Calculated properties

Crystal	Space group	Case	Theory	Remark	Result
α-quartz germanium oxide	-	point defect H(i), charge 0, spin 1/2, about C1 symmetry, nucleus: Ge with 3 O at 1.78 to 1.82 Å, with the most spin	r2SCAN on HSE06 geometries	this charge is never the stable one; the isotropic part lacks core polarization	isotropic component of the germanium-73 hyperfine tensor -770 MHz; anisotropic ⁷³Ge hyperfine coupling constant b (A∥ = a + 2b) -15.2 MHz
β-Si3N4(0001) surface with 6.0 NH2 and 6.0 NH groups per nm²	-	surface N atom (bonded to 2 H and Si, and to Hf of the adsorbate; donating an H bond to N; 0.1 Å below the adsorbate-free surface's top heavy atom; one of 3 alike) beside the adsorbed product of the step Hf-N-H* + SiH2Cl2 → Hf-N-SiH2Cl* + HCl (earlier: HfCl4 binds at N-H and loses Cl as HCl, then NH3 replaces the grafted group's Cl with NH2, releasing HCl (three times)), coverage 0.67 per nm²	r2SCAN ΔSCF on r2SCAN+rVV10 geometries	its lab check passed, but had no case like this; the product may have lower forms	binding energy Eb of the nitrogen 1s level with respect to the vacuum level of the surface without adsorbates (calibrated to one measured line) 402.39 eV; N 1s BE shift from the substrate signal 1.97 eV; initial-state N 1s chemical shift referenced to the substrate signal 1.31 eV; N 1s final-state shift vs. the substrate line 0.66 eV
rhombohedral yttrium oxyfluoride	R-3m	point defect Zr(Y)	r2SCAN	this charge state isn't settled	d_min(Zr–O), q = -1 2.09 Å; magnitude of the Zr displacement from its lattice site for defect charge -1 0.31 Å; d_min(Zr–O), q = -3 2.09 Å; magnitude of the Zr displacement from its lattice site for defect charge -3 0.32 Å
aqueous cleavage of the B-N bond of B(OH)2-NHB(NH2)2 (a cluster model of boron nitride) by HF2⁻	-	3 further explicit waters, etchant at 1 mol/L, associative path	PBE0-D3(BJ)/SMD//B3LYP-D4	this method missed its lab check	overall free-energy barrier ΔG‡ (25 °C, largest climb from the reactants or any earlier minimum) 63.2 kJ/mol; log10 of the Eyring rate constant per bond (s⁻¹) at 25 °C and 1 M etchant 1.7
Ta in place of Ti at the 180° domain wall on (100) in tetragonal PbTiO3	-	with a and b clamped to SrTiO3, charge +1, defect at (0.5, 0.5, 0.5) of the non-polar parent's cell, one defect per 65 Å² of wall	PBEsol on r2SCAN+rVV10 geometries	not checked against measurements; uncorrected for its images' field, which can attract the wall	defect-to-DW binding energy (positive means attraction) 0.040 eV; magnitude of the energy change of the defect from one domain to the other 0.001 eV
cubic strontium titanium oxide	Pm-3m	point defect B(i)	HSE06	-	d_min(B–O), q = +3 1.36 Å
cubic tantalum monocarbide (TaC)	Fm-3m	point defect Cl(i), Cl takes a site of C and pushes that atom out, under 1 bar each of HCl and H2, if no compound forms	PBEsol on rescaled r2SCAN geometries	not checked against measurements; the small cell strains the interstitial, raising its energy	common logarithm of the equilibrium Cl-to-host atom ratio in solid solution at 100 °C -128.5; common logarithm of the equilibrium Cl-to-host atom ratio in solid solution at 400 °C -73.2; common logarithm of the equilibrium Cl-to-host atom ratio in solid solution at 800 °C -47.5
amorphous 5:1:6 indium-gallium-zinc oxide	-	In atom (bonded to 5 O; 3.76 Å from the defect) at interstitial H (charge +1; as a hydroxyl; nearest metals Zn at 2.2 Å, Zn at 2.5 Å, In at 2.6 Å, In at 2.7 Å and Ga at 2.9 Å)	HSE06 on r2SCAN geometries	such values missed their lab check, which had only other elements; a learned potential made the glass; the sign means little, as η is near 1	¹¹⁵In quadrupolar coupling constant C_Q 184 MHz
N vacancy near the pseudomorphic Al0.25Ga0.75N/GaN(0001) interface	-	1.0 Å into the Al0.25Ga0.75N from interface 1, the Ga face, (0001), of GaN against Al0.25Ga0.75N, at a site bonded to 4 Ga	HSE06	one site in one model; a metastable level; this method missed its lab check	defect transition level (+2/+1) above EV of Al0.25Ga0.75N 0.63 eV; trap depth below the Al0.25Ga0.75N conduction band edge, +2/+1 transition 3.08 eV
OH-terminated amorphous HfO2 (6.7 OH nm⁻²)	-	reaction BCl3 → BCl2* + Cl*, 1.19 nm² cell	HSE06-D3(BJ)//r2SCAN+rVV10	not checked against measurements; one patch of a glass that a learned potential made; other bonds change too	ΔE_rxn (separated reactants → adsorbed products) -2.28 eV
clean copper (111) versus OH-terminated amorphous SiO2 (4.1 OH/nm²)	-	initial uptake of tetrakis(ethylmethylamido)hafnium after the inhibitor butylphosphonic acid (100 Pa; a full layer wherever it stays), precursor at 10 Pa	transition-state theory on optB88-vdW//r2SCAN+rVV10 (no better than guessing on published processes)	r2SCAN+rVV10 missed its lab check on sticking probabilities; first steps on ideal surfaces, not a film's selectivity; one patch of a glass that a learned potential made; the slab has a lower form; this approach missed its lab check on selectivity; uptake on Cu(111) is rough; uptake on SiO2 is rough	log10 of the relative uptake rate on Cu(111) versus SiO2 at 150 °C -35.2; log10 of the relative uptake rate on Cu(111) versus SiO2 at 250 °C -27.8; log10 of the relative uptake rate on Cu(111) versus SiO2 at 350 °C -22.8
O-Ru(PhEt)(Et-chd·H)* on a-SiO2 (4.1 OH per nm²), formed by reaction of Ru(PhEt)(Et-chd) with O-H*	-	reaction Ru(PhEt)(Et-chd·H)* + H2 → RuH(PhEt)(Et-chd·H)* + H* (with that H on an atom that held the fragment), 1.45 nm² cell	rev-vdW-DF2//r2SCAN+rVV10	not checked against measurements; a lower path may exist; one patch of a glass that a learned potential made; other bonds change too; the precursor's own reaction is doubtful; the saddle may be that of another motion; the slab has a lower form	barrier height measured from the adsorbed state 0.83 eV; saddle-point energy relative to the isolated reactants 0.75 eV
monoclinic HfO2(001) film on an amorphous SiO2 substrate	-	O atom (bonded to 3 Si at 1.82 to 1.83 Å; 5.0 Å from the defect's centre; 3.3 Å into the amorphous SiO2 from the interface) at an O vacancy (charge +2; 0.5 Å into the monoclinic HfO2 from the interface) in a stack	PBEsol ΔSCF on HSE06 geometries	atoms' shifts narrowly missed their lab check; one small model of the interface; atoms move off their sites; includes this model's interface dipole	O 1s core-level shift due to final-state effects, taking as reference the mean line inside the defect-free monoclinic HfO2 layer 0.92 eV
monoclinic boron carbide (B4C)	Cm	point defect H(i)	DD-RSH-CAM	a lower state may be missing; this method missed its lab check	(-/+) charge transition level above the VBM 2.33 eV; (-/+) charge transition level below the CBM 1.69 eV
the gas-phase dissociative electron attachment e⁻ + InMe2(NHtBu) → InMe2 + NHtBu⁻	-	-	ωB97M-V//ωB97X-D3(BJ)	not checked against measurements	thermochemical threshold Eth(0 K) 2.30 eV
unsaturated bond on a Si atom bonded to three C atoms, close to the interface of SiO2 on 4H-SiC(11-20)	-	0.8 Å into the 4H-SiC from interface 1, total charge 0, reaction: Si• + H2 → Si-H + H	HSE06 + transition-state theory with a kT/h prefactor	one path at one site in one model; this method missed its lab check	log10 of the forward rate constant (s⁻¹) from the ZPE-corrected barrier at 125 °C 5.6; log10 of the forward rate constant (s⁻¹) from the ZPE-corrected barrier at 400 °C 8.8